According to PBEsol, Hf4Au4InGa3 (P-43m) has a cell volume per atom of 20.3 Å³/atom.